Computed values

GdAsO4 (I41/amd), +2.25% shear strain between [110] and [001] by PBEsol → maximum local spin moment 6.880 μB, strain energy per atom 1.165 meV atom⁻¹, shear stress 1.233 GPa
F$_{6}$FrOs (R$\bar{3}$m, No. 166) by HSE06+SOC → maximum local spin moment 2.235 μB, largest single-atom μ$_{orb}$ (magnitude) 0.142 μB